Simulation summary

Q: What does r2SCAN give for BaIr2In8 (C2/m, monoclinic)?
A: The lightness in the CIE L*a*b* color space is 79, the colour parameter a* is 0.00, the b* value is 2 and the chroma in the CIE L*a*b* colour space is 2.